Computed values

We ran DFT-PBEsol on monoclinic Ti3Co2Al2 (C2/m, no. 12) (ε_biax = -0.75% in the (001) plane) and found that its longest distance from Al to its first shell of neighbours is 3.154 Å and its strain normal to the (001) plane is 0.929 %.
When cubic strontium titanium oxide (Pm-3m, no. 221) (uniaxial ε_[110] = +2%, ε⊥ = 0) is calculated with PET-MAD-S 1.6 (machine-learned potential), the lowest optical phonon at the zone centre (negative if imaginary) is -150.8 cm⁻¹.
We ran DFT (LDA) on tetragonal HfZn2Ga (P4/mmm, no. 123) and found that its energy of formation is -0.4 eV per atom.
When trigonal WMo2CrN4 (P3m1, no. 156) (ε_biax = -1% in the (0001) plane) is calculated with DFT-PBE (remark: doubtful), the strain normal to the (0001) plane is 0.544 %.